compound & case & functional & remark & length of the Al–F bond [Å] & minimum Al–O bond length [Å] & longest Al–O bond [Å] & Al–N bond length to the adsorbate [Å] \\
\hline
Al$_2$O$_3$ (amorphous, 7.2 surface F per nm²) & surface Al atom (bonded to F and 4 O, and to N of the adsorbate; 1.7 Å below the adsorbate-free surface's top heavy atom) beside intact adsorbed NH3, areal coverage of 0.90 per square nanometer & r2SCAN+rVV10 & one small patch, and a learned potential made the glass; the surface is metastable, as it has a lower form; a bond of the surface opens & 1.83 & 1.84 & 2.17 & 2.00 \\